DFT results

[HSE06 hybrid DFT] GeO2/Ge(001) (model 2), Ge atom (bonded to 2 O at 1.76 to 1.79 Å and 2 Ge at 2.44 to 2.54 Å; 0.5 Å into the amorphous GeO2 from the interface) in a stack (remark: one small model of the interface): IAO-derived net atomic charge q(Ge) in the ground state = 0.88 e